{"compound": "transition state in the aqueous cleavage of the Si-O bond of Si(CH3)3-OH (a cluster model of a low-k organosilicate) by HF with H3O⁺", "system": "3 further explicit waters, etchant at 1 mol/L, its parts already together, direct path with no adduct; at this point: Si-F forms, Si-O breaks and 3 H transfers", "method": "ωB97M-V/SMD//B3LYP-D4", "Si-O Wiberg bond order (bond to the leaving group)": 0.43, "intrinsic atomic orbital charge on the central Si [e]": 1.54, "intrinsic atomic orbital charge on the leaving O [e]": -0.70, "Si-F Wiberg bond order (forming bond)": 0.19}
{"compound": "pristine C54-TiSi₂(001)", "system": "reaction MoO2Cl2 → MoO2Cl* + Cl* at a full inhibitor layer of acetylacetone (enol) (bound by Hacac → C5H7O2* + H*; 2.6 per nm²), 1.57 nm² cell", "method": "optB88-vdW//r²SCAN+rVV10", "remark": "not checked against measurements; from a constrained structure, not a true saddle; the inhibitors move aside, over an unknown barrier; the slab has a lower form; the top may be a constrained point on the way into the layer", "transition-state energy (relative to the separated reactants) [eV]": -0.87}
{"compound": "short-circuited capacitor of tetragonal P4mm KNbO₃(001) with TiC(001) electrodes", "system": "16 cation planes thick, ending in NbO2 below and KO above, rock-salt TiC strained to fit the film, abrupt single-domain model, polarized toward the top interface, at the interface that the polarization points toward", "method": "r²SCAN+rVV10", "remark": "not checked against measurements; the electrode is strained by up to 8.1%", "distance from the film's outermost cations to the electrode's first plane [Å]": 2.61, "buckling of the electrode's first plane [Å]": 1.03, "Bader charge of the nearer half of the electrode [e/nm²]": 2.26, "mean Bader charge of the film's outermost O [e]": -1.25, "greatest height of the film's O beyond its outermost cations [Å]": 0.13}
{"compound": "antipolar orthorhombic (Pbca) HfO2 with La on 3.12% of the cation sites, Gd on 3.12% of the cation sites and compensating vacancies on 1.56% of the O sites", "system": "stress-free, one quasi-random Hf30LaGdO63 cell", "method": "r²SCAN+rVV10", "remark": "not checked against measurements; 4f levels left out", "calculated band gap (counting any defect levels) [eV]": 4.17}
{"compound": "amorphous SiO2 with 4.1 OH per nm²", "system": "etch step (*O)3SiCl + HCl(g) + H2O(g) → (*O)2SiCl2 + *OH + H2O(g) (HCl breaking the Si-O back bond, with H2O as the proton's relay), at the Si that starts bonded to O at 1.60, O at 1.62, O at 1.64 and Cl at 2.04 Å, whose 1.64 Å bond breaks, 1.45 nm² cell", "method": "r²SCAN+rVV10", "remark": "one patch of a glass that a learned potential made; one site of one small amorphous model; the reference surface relaxed to a lower form; the surface is metastable, as it has a lower form", "Si-Cl distance at the transition state (a bond that the reaction forms) [Å]": 2.34, "O-H distance at the transition state (a bond that the reaction forms, shorter of two) [Å]": 0.99, "O-H distance at the transition state (a bond that the reaction forms, longer of two) [Å]": 1.29, "Cl-H distance at the transition state (a bond that the reaction breaks) [Å]": 2.11, "O-H distance at the transition state (a bond that the reaction breaks) [Å]": 1.15, "Si-O distance at the transition state (a bond that the reaction breaks) [Å]": 1.78}
{"compound": "gas-phase reaction Rh(allyl)(CO)2 → Rh(CO)2 + allyl", "method": "PBE0-D3(BJ)", "shortest Rh-C distance to the leaving ligand in the reactant [Å]": 2.173, "longest Rh-C distance to the leaving ligand in the reactant [Å]": 2.178, "total Wiberg-Mayer bond order to the leaving ligand": 1.00, "Bader charge on the leaving ligand in the reactant [e]": -0.15, "electronic dissociation energy to unrelaxed fragments [kJ/mol]": 370}
{"compound": "O-vacancy defect near the interface of an amorphous HfO₂ film on amorphous In₂O₃", "system": "0.0 Å into the amorphous HfO2 from interface 1, total charge +1, reaction: H in the O vacancy → the vacancy + H on a nearby anion", "method": "r²SCAN + harmonic transition-state theory", "remark": "one path at one site in one model; may include a change elsewhere in the stack; more than one step, with one saddle converged; only H's modes are counted; no tunnelling; not checked against measurements", "kinetic isotope effect on the forward rate, hydrogen over deuterium (at 125 °C)": 1.5, "kinetic isotope effect on the forward rate, hydrogen over deuterium (at 400 °C)": 1.5}
{"compound": "the product complex of the gas-phase ligand exchange TaF5 + Al(CH3)3 → Ta(CH3)F4 + Al(CH3)2F", "system": "singlet", "method": "ωB97X-D3(BJ)", "Ta-F distance (bond that the reaction breaks) [Å]": 2.09, "Ta-F Mayer bond order (bond that the reaction breaks)": 0.48, "Al-C distance (bond that the reaction breaks) [Å]": 3.50, "Al-C Mayer bond order (bond that the reaction breaks)": 0.00, "Ta-C distance (bond that the reaction forms) [Å]": 2.16, "Ta-C Mayer bond order (bond that the reaction forms)": 1.12}
{"compound": "tetragonal (P42/nmc) HfO₂ co-doped with 6.25 at.% Lu and 6.25 at.% Nb (cation basis)", "system": "stress-free, one quasi-random Hf28Lu2Nb2O64 cell", "method": "r²SCAN+rVV10", "remark": "this method missed its lab check", "energy relative to the polar Pca21 phase [meV per formula unit]": 59.5}
{"compound": "electron-impact ion-pair formation from gas-phase NClBr giving NBr⁺ and Cl⁻", "method": "ωB97M-V//ωB97X-D3(BJ)", "remark": "not checked against measurements", "thermochemical threshold energy at 0 K [eV]": 8.97}
{"compound": "gas-phase reaction BF3 + NH3 → BF2(NH2) + HF", "method": "ωB97M-V//PBE0-D3(BJ)", "remark": "not checked against measurements", "reaction enthalpy at 298 K [kJ/mol]": 21.4, "Gibbs energy of reaction at 298 K and 1 bar [kJ/mol]": 22, "Gibbs energy of reaction at 500 K and 1 bar [kJ/mol]": 22, "Gibbs energy of reaction at 700 K and 1 bar [kJ/mol]": 21}
{"compound": "Rh(111) with adsorbed cyclo-C(CH₂CH₃)(O)CHCHCHCH", "method": "rev-vdW-DF2", "remark": "this method missed its lab check", "formation energy (against CH4(g), H2O(g) and H2(g)) [eV]": 5.82}
{"compound": "interstitial O in a stack of amorphous HfO2 between W(110) electrodes with 6.2 more O per nm²", "system": "1.4 Å from the electrode's outer plane at interface 2, 8.8×10¹³ per cm²", "method": "r2SCAN", "remark": "one site in one model", "number of Bader electrons that the electrode gains from the defect": -1.01, "length of the O atom's shortest bond, to W [Å]": 2.11, "Bader charge of the O atom [e]": -1.28}
{"compound": "PH₃ adsorbed on the clean Ta(110) surface", "system": "coverage 0.81 per nm², reacted: split into P (on Ta) and 3 × H (on Ta), 3 P-H bonds opened", "method": "r²SCAN+rVV10", "net Bader charge on the adsorbate's original atoms [e]": -2.84, "work function change on adsorption [eV]": -0.01}
{"compound": "amorphous InGaZnO₄", "system": "O atom (bonded to 1 In, 1 Ga and 1 Zn; to 1 In, 1 Ga and 2 Zn without the defect; 3.61 Å from the defect) at an O vacancy holding two H (charge 0; as one H on metal and a hydroxyl; the missing O was bonded to 3 In; nearest metals In at 2.0 Å, In at 2.1 Å, In at 2.3 Å, Zn at 3.0 Å and Zn at 3.2 Å)", "method": "HSE06 on r²SCAN geometries", "remark": "such values missed their lab check; a learned potential made the glass; it may ionize in a larger cell; includes a lasting rearrangement of the glass", "quadrupole coupling C_Q of ¹⁷O [MHz]": 5.99}
{"compound": "IrF4 adsorbed on Ir(211)", "method": "rev-vdW-DF2", "remark": "this method missed its lab check; some starts fell apart, so it may be short-lived", "adsorption energy (negative if bound) [eV]": -3.29, "formation energy (against Ir(s), HF(g) and H2(g)) [eV]": 1.49}
{"compound": "Pt(MeCp)(CH3) adsorbed on Si-terminated PtSi(011) (axes b < a < c)", "method": "rev-vdW-DF2", "remark": "this method missed its lab check", "formation energy (against Pt(s), CH4(g) and H2(g)) [eV]": 5.87}
{"compound": "alpha-Al2O3", "space_group": "R-3c", "system": "Cl on O's site next to a vacancy of Al, charge -2", "method": "r2SCAN", "remark": "such values missed their lab check", "initial-state O 1s binding-energy shift from the perfect crystal (mean over 2 atoms 2.3 Å from the defect's centre, the 3rd highest in value of 3 sorts there) [eV]": -2.29, "initial-state O 1s binding-energy shift from the perfect crystal (one atom 2.3 Å from the defect's centre, the 2nd highest in value of 3 sorts there) [eV]": -2.00, "initial-state O 1s binding-energy shift from the perfect crystal (one atom 2.3 Å from the defect's centre, the highest in value of 3 sorts there) [eV]": -1.93, "initial-state O 1s binding-energy shift from the perfect crystal (one atom 2.8 Å from the defect's centre) [eV]": -2.01, "initial-state O 1s binding-energy shift from the perfect crystal (one atom 2.9 Å from the defect's centre) [eV]": -0.62, "initial-state O 1s binding-energy shift from the perfect crystal (one atom 3.0 Å from the defect's centre) [eV]": -0.82}
{"compound": "rock-salt TaC", "space_group": "Fm-3m", "system": "V_C", "method": "r2SCAN", "remark": "not checked against measurements", "isotropic principal value of the elastic dipole (positive if it expands the crystal) [eV]": -3.3}
{"compound": "amorphous phase of In-Ga-Zn-O with 4:2:3 cation stoichiometry", "system": "O atom (bonded to 1 In, 1 Ga and 2 Zn; 3.30 Å from the defect) at an O vacancy (charge 0; the missing O was bonded to 3 In and 1 Zn; nearest metals In at 1.8 Å, Zn at 1.8 Å, In at 2.5 Å, In at 3.1 Å and Zn at 3.6 Å)", "method": "r2SCAN", "remark": "such values missed their lab check; a learned potential made the glass", "quadrupole coupling C_Q of ¹⁷O [MHz]": -2.20, "field-gradient asymmetry η": 0.77}
{"compound": "bare ruthenium(0001)", "system": "tricarbonyl(trimethylenemethane)ruthenium adsorbed on a full inhibitor layer of ethanol (bound by EtOH → C2H5O* + ½ H2; 5.7 per nm²), 1.57 nm² cell, gas at 10 Pa", "method": "transition-state theory on rev-vdW-DF2//r²SCAN+rVV10", "remark": "not checked against measurements; it binds more strongly between the inhibitors; rates may be too high at low temperature; with estimated vibrations", "log10 of the equilibrium fractional coverage by the intact molecule, ignoring reactions (250 °C)": -10.9}
{"compound": "dissociative electron capture by gaseous Sb(CF₃)Cl₂ to form the SbCl₂⁻ anion and neutral CF₃", "method": "r²SCAN-D4//ωB97X-D3(BJ)", "remark": "not checked against measurements; a ground state's spin is unsure", "thermochemical threshold energy at 0 K [eV]": 0.37}
{"compound": "a-SiO₂/a-InGaZnO₄ stack", "system": "O atom (bonded to 1 Si at 1.65 Å, 1 Ga at 1.96 Å and 1 Zn at 2.03 Å; 0.5 Å into the amorphous InGaZnO4 from the interface) in a stack", "method": "HSE06", "remark": "one small model of the interface", "intrinsic-atomic-orbital (IAO) charge of O (ground state) [e]": -0.95}
{"compound": "Cl interstitial in amorphous In-Ga-Zn-O (In:Ga:Zn = 1:4:1)", "system": "mean over sites, Fermi level at the conduction band minimum, against ½Cl2", "method": "HSE06", "remark": "a learned potential made the glass; not checked against measurements", "formation energy (charge -1) [eV]": -0.81}
{"compound": "Si₂H₆* dissociation to 2 SiH₃* on Mo(110) pre-covered with 7.1 F atoms/nm²", "system": "1.12 nm² cell", "method": "r²SCAN+rVV10//rev-vdW-DF2", "remark": "the same calculation in rev-vdW-DF2 missed its lab check on clean surfaces' barriers; the layer rearranges into a higher form than its reference, and a lower one may exist; an adsorbed state may be short-lived; further bonds break past the saddle", "reverse activation barrier from the separately adsorbed products [eV]": 1.67}
{"compound": "non-polar orthorhombic (Pbcn) HfO2 with Al on 12.5% of the cation sites and compensating vacancies on 3.12% of the O sites, with the dopants filling adjacent cation planes in turn, normal to the polar phase's a axis", "system": "stress-free, Hf28Al4O62 cell", "method": "PBEsol", "remark": "not checked against measurements", "energy relative to the polar Pca21 phase [meV per formula unit]": 24.8}
{"compound": "adsorbed CNH on Si-terminated tetragonal MoSi₂(112)", "method": "rev-vdW-DF2", "net Bader charge on the adsorbate [e]": -2.08, "work function change on adsorption (one adsorbate per 1.24 nm²) [eV]": -0.23, "highest harmonic wavenumber of the adsorbate [cm-1]": 3344}
{"compound": "gas-phase dissociation Ta(SiMe3)Cl4 → Ta(SiMe3)Cl3 + Cl", "method": "r²SCAN-D4//ωB97X-D3(BJ)", "remark": "not checked against measurements", "bond dissociation energy at 0 K [eV]": 4.02}
{"compound": "ferromagnetic Co(0001) with one Co atom at a depth of 4.0 Å replaced by F", "method": "RPBE on rescaled rev-vdW-DF2 geometries", "remark": "the same calculation in rev-vdW-DF2 missed its lab check on pure metals", "substitution energy (F taken from gaseous HF minus ½ H2, Co returned to ferromagnetic solid Co) [eV]": 3.42}
{"compound": "amorphous phase of In-Ga-Zn-O with 1:2:1 cation stoichiometry", "system": "Ga atom (neighbours O at 1.85, 1.91 and 1.93 Å; nearest metal Zn at 2.96 Å; 1.78 Å from the defect) with the most spin in its sphere at an O vacancy (charge +1; the missing O was bonded to 1 In and 2 Ga; nearest metals Ga at 1.8 Å, Ga at 2.3 Å, In at 3.3 Å, In at 3.3 Å and Ga at 3.5 Å)", "method": "LAK on r²SCAN geometries", "remark": "not checked against measurements; a learned potential made the glass; the isotropic part lacks core polarization; this form is never the stable one in HSE06", "isotropic ⁶⁹Ga hyperfine coupling [MHz]": 3693, "principal ⁶⁹Ga hyperfine value (smallest in size) [MHz]": 3608, "principal ⁶⁹Ga hyperfine value (middle in size) [MHz]": 3609, "principal ⁶⁹Ga hyperfine value (largest in size) [MHz]": 3861}
{"compound": "added oxygen atom in amorphous Ti₃₇Al₂₇C₃₆", "system": "in one cell, at the highest saddle of the easiest endless path, with nearby atoms Al 1.80, Al 1.87, Ti 1.96, Ti 2.46 Å away, without zero-point energy", "method": "r2SCAN", "remark": "not checked against measurements; the glass itself settled at a site, which makes this unsure; a site's energy may be too low, if the glass itself settled; a most stable site has a host atom moved to another place, and a lower one may have been missed; for H in metallic glasses such barriers are mostly above the measured ones; a learned potential made the glass", "activation energy of diffusion [eV]": 1.37}
{"compound": "gaseous Te(NH2)(NEtMe)", "system": "name: amido(ethylmethylamido)tellurium", "method": "CCSD(T)//ωB97X-D3(BJ)", "remark": "not checked against measurements", "vertical ionization energy [eV]": 7.99, "adiabatic electron affinity [eV]": 0.34, "anion vertical detachment energy [eV]": 1.46}